Formula, Case, Theory, Remark, Result
"amorphous Si3N4 film surface with NH2 and NH site densities of 4.3 and 4.3 nm⁻², respectively", "reaction N-H* + Mn(EtCp)2 → N-Mn(EtCp)* + EtCpH (Mn(EtCp)2 = bis(ethylcyclopentadienyl)manganese), surface cell area 1.16 nm²", r²SCAN+rVV10, one patch of a glass that a learned potential made; the slab has a lower form, Bader charge of the reacting N atom at the transition state -1.70 e; Bader charge of the reacting H atom at the transition state 0.37 e; Bader charge of the reacting Mn atom at the transition state 1.35 e
non-crystalline HfO2 with 6.7 surface OH groups per square nanometer, "reaction C6H6N* + H2O → aniline + OH* at a full inhibitor layer of aniline (bound by aniline + OH* → C6H6N* + H2O; 4.2 per nm²), surface cell area 1.19 nm²", r²SCAN+rVV10, one patch of a glass that a learned potential made, Bader charge of the reacting N atom at the transition state -1.25 e; Bader charge of the reacting O atom at the transition state -1.26 e; Bader charge of the reacting H atom at the transition state 0.49 e
clean (100) surface of TiN, "reaction [C6H5N]H* + NiCp2 → [C6H5N]Ni(C5H5)* + CpH (NiCp2 = bis(cyclopentadienyl)nickel) at a full inhibitor layer of aniline (bound by aniline → C6H6N* + ½ H2; 4.5 per nm²), less one molecule per cell,, surface cell area 1.78 nm²", r²SCAN+rVV10, a spectator ligand has slipped on or left its metal, Bader charge of the reacting N atom at the transition state -1.28 e; Bader charge of the reacting H atom at the transition state 0.30 e; Bader charge of the reacting Ni atom at the transition state 0.95 e; Bader charge of the reacting C atom at the transition state -0.24 e
Ru(0001) surface covered by disordered RuO2 with 3.8 OH/nm² (Ru native-oxide model), "reaction C6H6N* + H2O → aniline + OH* at a full inhibitor layer of aniline (bound by aniline + OH* → C6H6N* + H2O; 3.8 per nm²), surface cell area 1.57 nm²", r²SCAN+rVV10, one patch of a glass that a learned potential made, Bader charge of the reacting N atom at the transition state -1.15 e; Bader charge of the reacting O atom at the transition state -1.09 e; Bader charge of the reacting H atom at the transition state 0.58 e